Computed values

Crystal & Space group & Case & Functional & Result \\
\hline
MgAg$_{2}$SiSe$_{3}$S & Cm & Se monovacancy, site 2a at 0.66 0 0.25, in the growth that favours it most & r²SCAN with HSE06 band edges & formation energy in the +2 charge state with the Fermi level at the valence band maximum 1.03 eV; formation energy in the +1 charge state with the Fermi level at the valence band maximum 1.74 eV; formation energy in the 0 charge state with the Fermi level at the valence band maximum 1.93 eV; formation energy in the -1 charge state with the Fermi level at the valence band maximum 3.37 eV; formation energy in the -2 charge state with the Fermi level at the valence band maximum 5.27 eV \\
stannite-type CZTSe & - & Al incorporated on the Zn sublattice, in the growth that favours it most & r²SCAN with HSE06 band edges & formation energy in the +1 charge state with the Fermi level at the valence band maximum -0.05 eV; formation energy in the 0 charge state with the Fermi level at the valence band maximum 0.55 eV \\